Q: What does PBE+D3 give for orthorhombic zinc silicon nitride (-1% uniaxial strain along [001])?
A: The m$_e$* is 0.34 m0.

Q: What does SCAN give for PbCdSSe (P3m1) (+0.5% uniaxial strain along [11-20]) (remark: doubtful)?
A: The m$_e$* is 0.28 m0.